1. zirconium mononitride (Fm-3m), uniaxial strain ⊥ (100), zero transverse strain: DFT-r2SCAN volume change (at 1.2% tensile strain) 1.2 %, volume change (at 3% tensile strain) 3.0 %, volume change (at 6% tensile strain) 6.0 %, volume change (at 9% tensile strain) 9.0 %